SevenNet-l3i5 (machine-learned potential) gives AgGaSe2O8 (C2/m) a volume of 14.7 Å³ per atom.